Computed values

[transition-state theory on RPBE with r2SCAN+rVV10's prefactor] single Mn adatom at a densely packed step edge of Cu(100) (remark: the same calculation in r2SCAN+rVV10 missed its lab check on barriers): step-down hop rate per path at 25 °C = 29 s⁻¹, step-down hop rate per path at 100 °C = 5000 s⁻¹, step-down hop rate per path at 250 °C = 1.8e+06 s⁻¹, step-down hop rate per path at 400 °C = 4.6e+07 s⁻¹
[LAK] tetragonal yttrium tetraboride (YB₄) (space group P4/mbm), crystal structure from r2SCAN: average Fermi velocity = 7.14 ×10⁵ m/s
[r2SCAN+rVV10] methylated amorphous SiO₂ with 2.8 Si-CH₃/nm² and 1.4 OH/nm² (model of SiOCH), reaction OH* + benzotriazole → C6H4N3* + H2O, 1.45 nm² supercell (remark: not checked against measurements; one patch of a glass that a learned potential made; the slab may have a lower form): reaction energy before product desorption, relative to the separated reactants = 0.02 eV, ΔE_rxn (separated reactants → separated products) = 0.33 eV, by-product desorption energy = 0.31 eV
[HSE06 hybrid DFT] m-zirconium(IV) oxide, native oxygen interstitial complexed with a native oxygen interstitial, charge +1, spin 1/2, about C1 symmetry, nucleus: O with 1 O at 1.45 Å and 3 Zr at 2.14 to 2.37 Å, part of the defect, 3.83 Å from the atom with the most spin: principal component of A(¹⁷O) with the smallest absolute value = 0.31 MHz, intermediate-magnitude principal value of the ¹⁷O hyperfine tensor = 0.69 MHz, ¹⁷O A-tensor eigenvalue of largest magnitude = 0.90 MHz, core spin-polarisation contribution to A_iso(¹⁷O) = -0.11 MHz
[PW6B95-D3(BJ)//ωB97X-D3(BJ)] the gas-phase protolysis Pt(MeCp)(CH3)3 + HCl → Pt(MeCp)(CH3)2Cl + CH4 (remark: the same calculation in ωB97M-V missed its lab check on transition metals' reaction enthalpies): reaction enthalpy ΔH_r (298 K) = -81.3 kJ/mol
[harmonic transition-state theory on r2SCAN+rVV10//rev-vdW-DF2] reaction HCl* → Cl* + H* on Al-terminated θ-CuAl2(001) precovered with 5.5 Cl per nm², surface cell area 1.46 nm² (remark: the same calculation in rev-vdW-DF2 missed its lab check on clean surfaces' barriers; an adsorbed state may be short-lived): log10 of the forward rate constant in s⁻¹ at 200 °C = 6.4, log10 of the forward rate constant in s⁻¹ at 300 °C = 7.3, log10 of the forward rate constant in s⁻¹ at 400 °C = 8.0
[PBEsol on HSE06 geometries] monoclinic HfO2 (space group P21/c), interstitial Fe, charge +1, spin 3/2, about Ci symmetry, nucleus: Hf with 7 O at 2.08 to 2.26 Å and 1 Fe at 2.48 Å, 2.48 Å from the atom with the most spin, mean of 2 alike: Voronoi spin population of the atom = -0.041 electrons
[r2SCAN meta-GGA] In₂O₃ with an amorphous structure, In atom (bonded to 6 O at 2.14 to 2.41 Å), pristine, quenched model 4 (remark: such values missed their lab check, which had only other elements; a learned potential made the glass): ¹¹⁵In quadrupolar coupling constant C_Q = -156 MHz, η_Q = 0.82
[B3LYP-D4/C-PCM] TS2 structure on the Si–O cleavage pathway of Si(OH)₃-OSiH₃ (a molecular model of SiO₂) reacting with H₂SO₄ in water, 3 further explicit waters, etchant at 1 mol/L, its parts already together, associative path; at this point: Si-O breaks: Si–O(leaving group) distance = 2.323 Å, unsigned wavenumber of the imaginary mode = 115 cm⁻¹
[r2SCAN+rVV10] single Co atom on freestanding monolayer 1H-MoSe₂ with a V_Mo defect, at the global minimum of the potential energy surface: atom-to-midplane distance of the sheet = 0.00 Å, q_Bader(Co) = 0.55 e, Hirshfeld atomic spin moment, Co = 1.02 Bohr magnetons, total spin moment of the cell = 3 Bohr magnetons, shortest Co–Se distance d_min = 2.41 Å
[ωB97M(2)//PBE0-D3(BJ)] the gas-phase reaction [BHCl2]2 → 2 BHCl2 (remark: not checked against measurements): dissociation enthalpy ΔH at 298 K = 7.5 kJ/mol
[r2SCAN meta-GGA] low-density a-InGaZnO₄ model with ρ = 5.53 g·cm⁻³, Zn atom (bonded to 4 O; 3.61 Å from the defect) at interstitial H (charge -1; as H on metal; nearest metals Zn at 1.7 Å, Zn at 1.9 Å, Zn at 2.1 Å, Ga at 2.7 Å and Zn at 2.7 Å) (remark: such values missed their lab check; a learned potential made the glass; usually not the lowest form at this charge): C_Q (e²qQ/h) of ⁶⁷Zn = 30.4 MHz, η_Q = 0.36
[PBEsol on rescaled r2SCAN geometries] cubic elemental silicon (Si) (space group Fd3̄m), brittle cleavage on a (111) plane containing an interstitial helium layer, Γ_He = 1.95 nm⁻² (1 per 4 primitive 2D cells), cell charge q = 0, cleaved between atomic planes spaced by 2.36 Å (remark: not checked against measurements): change in work of separation per He solute atom vs. the undoped crystal, without surface relaxation = -0.52 eV, σ_max of the rigid traction–separation curve (estimated at the r²SCAN peak position) = 20.5 GPa, relative change in maximum cleavage stress with respect to the pristine crystal, estimated at the separation where the r²SCAN traction peaks = -4.2 %
[rev-vdW-DF2] the reaction BC* → B* + C* on Al-terminated γ-TiAl(110): B-C bond length in the transition state (breaking bond) = 2.64 Å, ν‡ (magnitude of the imaginary frequency, fixed slab) = 115 cm⁻¹, net charge on the adsorbate at the saddle point (Bader partitioning) = -3.78 e, change in forward activation energy on including zero-point energy = -0.05 eV
[r2SCAN+rVV10 on r2SCAN geometries] interstitial Cu in amorphous Zr₂Al₂O₇, +2 charge state, Fermi level at the middle of the gap, averaged over supercells using the most stable site in each (remark: not checked against measurements; a learned potential made the glass; the glass settled further in some cells): solution energy with respect to elemental bulk Cu = 1.42 eV, solution energy referenced to the isolated Cu atom = -2.72 eV
[LC-ωPBE-D3(BJ)/SMD//B3LYP-D4] aqueous cleavage of the Zr-O bond of Zr(OH)3-OSi(OH)3 (a cluster model of a silicate of Zr) by acid hydrolysis with H3O⁺, microsolvated by 3 additional H2O, c(etchant) = 1 mol/L, bond hydrolysis (remark: this method missed its lab check; includes the metal's uptake of water; the metal may hold too few waters; forms with a further bridge, which can be much lower, were left out): Gibbs free energy of association of the separated reactants into the reactant complex at 25 °C = -52.2 kJ/mol, ΔG_TS relative to the free reactants for Zr–O bond scission at 25 °C = 7.6 kJ/mol, relative free energy of the product complex (PC) at 25 °C, with the sum of the isolated reactants set to zero = -28.4 kJ/mol